1. YScCTe (11-20) surface in P63mc, 7.3 Å film: DFT-r2SCAN ionization energy 4.87 eV
2. Hf2Sn3S4Se6 in P3m1, neutral interstitial Sn (Sn_i), 45-atom cell: r2SCAN+D3(BJ) maximum change in position of a host atom 0.439 angstrom
3. MoB in C2/c, Mg-on-Mo substitution (MgMo), 1 in 14: AM05 density of electronic states g(E) within roughly 0.4 eV on either side of the Fermi level 0.416 states/eV per atom
4. AuSn5P4 in I4/mmm: PET-MAD-S 1.6 (machine-learned potential) V/N 21.8 Å³/atom